Computed values

Q: What does DFT-r2SCAN give for Mg2Ag2SeO6(13-1) surface (C2/m) (O-terminated, with 2 O beneath, from the bulk band edges)?
A: The electron affinity is 4.49 eV.

Task: estimate the r²SCAN+rVV10 with HSE06 band edges result for a selenium vacancy (VSe) in ordered Hg0.5Zn0.5Se (I-42d) (optimal growth conditions for forming the defect).
Answer: formation energy with Fermi level in mid gap 1.46 eV

Task: estimate the r²SCAN with HSE06 band edges result for a lanthanum-for-calcium substitution (LaCa) in TiSc2CaO6 (R3) (remark: further charges may be stable).
Answer: unpaired electrons (charge +1) 0.00 and unpaired electrons (charge 0) 1

Task: estimate the DFT-r2SCAN result for Al2Mg(101) surface (I4_1/amd) (Al-terminated, with Al, Al and Mg beneath).
Answer: work function 4.06 eV